DFT results

DFT-PBEsol predicts that the (11-20) facet of Ir<sub>3</sub>Ni (P-6m2, hexagonal) (thickness t = 6.7 Å) has a γ<sub>surf</sub> of 3.13 J m-2.